AgSn (space group P4mm) was studied in LDA, where its formation energy from the elements equals 0.10 eV/atom.
Within r2SCAN, Co4Ga3Sn (space group P4/mmm) is found to have a formation energy from the elements of -0.04 eV/atom.
Within BEEF-vdW, Pt5RuZn4 (space group P4/mmm) is found to have a formation energy from the elements of -0.31 eV/atom.
TiCuAg3Al (space group Amm2) was studied in r2SCAN, where its formation energy from the elements equals -0.03 eV/atom.
Within r2SCAN, K2AgAuS2 (space group P-6m2) is found to have a formation energy from the elements of -0.78 eV/atom.
InAl2NP2 (space group P3m1) was studied in LDA (remark: doubtful: it includes the strain energy of another functional's geometry), where its formation energy from the elements equals -0.45 eV/atom.
Ba3ScCo2O9 (space group P-3m1) was studied in r2SCAN, where its formation energy from the elements equals -2.33 eV/atom.
CaVS3 (space group Pnma) was studied in OFR2 (remark: doubtful: it includes the strain energy of another functional's geometry), where its formation energy from the elements equals -1.41 eV/atom.